DFT results

1. perovskite KTaO₃: PBE0@PBE theoretical bandgap 4.60 eV; vs experiment: band gap 3.5 eV (n-type)